| formula | symmetry | functional | remark | energy of formation [eV/atom] |
|---|---|---|---|---|
| AgInAl2O4 | P-6m2 | HSE | doubtful: it includes the strain energy of another functional's geometry | -2.2 |
| rhombohedral Ga4Al3NAs6 | R3m | HSE | - | -0.4 |
| triclinic C4H4TlI3N2 | P-1 | PET-MAD-S 1.6+D3(BJ) (machine-learned potential) | - | -0.2 |
| trigonal Sn5Ge10Si | P3m1 | r²SCAN | - | 0.1 |
| orthorhombic TiRuCoAl | Pmmm | r²SCAN | - | -0.7 |
| rhombohedral lithium aluminum disulfide | R-3m | GGA-PBEsol | - | -1.1 |
| monoclinic In2Ga2Te3O3 | Cm | rev-vdW-DF2 | - | -0.9 |
| HgMg4S5 | I-4 | rSCAN | doubtful: it includes the strain energy of another functional's geometry | -1.4 |
| tetragonal Mg4LaAl3 | P4/mmm | vdW-DF-C09 | - | -0.1 |
| rhombohedral PbSrPBr | R3m | LDA | - | -1.2 |
| cubic TaCoCu4 | F-43m | MS1 | doubtful: it includes the strain energy of another functional's geometry | 0.1 |
| tetragonal ZrHfCu | P4/nmm | GGA-PBEsol | - | -0.1 |